Simulation summary

We ran r2SCAN+rVV10 on monoclinic LaSrI4 (C2/c) and found that its magnetization M is 0.00 Bohr magnetons per atom.
We ran r2SCAN+rVV10 on trigonal CeLi2I6 (P-31m) and found that its magnetization M is 0.00 Bohr magnetons per atom.
We ran r2SCAN on Cu2ZnGa2Te5 (C2) and found that its magnetization M is 0.00 Bohr magnetons per atom.
When tetragonal Ga4GeSiS2 (I-4) is calculated with r2SCAN, the magnetization M is 0.00 Bohr magnetons per atom.
We ran r2SCAN on orthorhombic Ga2BaO3S (Imm2) and found that its magnetization M is 0.00 Bohr magnetons per atom.
When tetragonal CaGeSb2 (P4/mmm) is calculated with PBEsol, the magnetization M is 0.00 Bohr magnetons per atom.
When orthorhombic In2O5C (Pnma) is calculated with HSE06, the magnetization M is 0.00 Bohr magnetons per atom.
When BaHgO2 (R-3m) is calculated with HSE06, the magnetization M is 0.00 Bohr magnetons per atom.